DFT results

Be$_3$Zn$_2$CdHg$_2$Te$_8$ [P-4] / G0W0 with spin-orbit coupling / calculated band gap: 1.99 eV
CsCl-type OsSi / r²SCAN / formation energy: -0.35 eV/atom [experimental value: OsSi (P213): formation enthalpy -65.2 kJ/mol (298 K)]
SnAlGaMgO$_6$ [Pna2$_1$] / r²SCAN / volume: 10.7 Å³/atom
Bi$_2$CuNi [P-3m1] / r²SCAN / bulk modulus: 88 GPa
NdPdGa [Pnma] / r²SCAN (remark: 4f moments left out) / magnetic moment: 0.00 μB/atom
GaCo$_4$Ti$_3$ (01-18) surface [R-3m] / r²SCAN / work function: 4.37 eV
SnZn$_2$GeAs$_4$ [I-4] / HSE06 / calculated band gap: 0.88 eV
ZrMgS$_3$ [R-3] / r²SCAN+rVV10 / calculated least direct gap: 2.21 eV
LiRbCsPO$_4$ [Pnma] / r²SCAN / density: 3.84 g/cm³ / energy above competing phases: 15 meV/atom / cohesive energy: 4.66 eV/atom
Sr$_5$GeTe$_3$ [Cmcm] / r²SCAN+rVV10 / magnetic moment: 0.00 μB/atom
Cd4TeSe3 [I-42m] / r²SCAN / calculated band gap: 1.00 eV
FeB [Pnma] / r²SCAN / magnetic moment: 0.98 μB/atom [experimental value: FeB (FeB type, Pnma): saturation moment per atom 0.56 μB (bulk magnetic measurements)]
Ni$_{25}$Ta$_4$ (110) surface [I-43m], ISPIN = 1 / RPBE / surface energy: 1.89 J/m2
Bi$_4$Sb$_3$Br$_{21}$ [R3] / HSE06 / calculated band gap: 2.26 eV
LuB$_2$C$_2$ [Pbam] / PBEsol / formation energy: -0.47 eV/atom
Nb$_2$SrSe$_4$ [Pbcn] / r²SCAN+rVV10 / formation energy: -1.39 eV/atom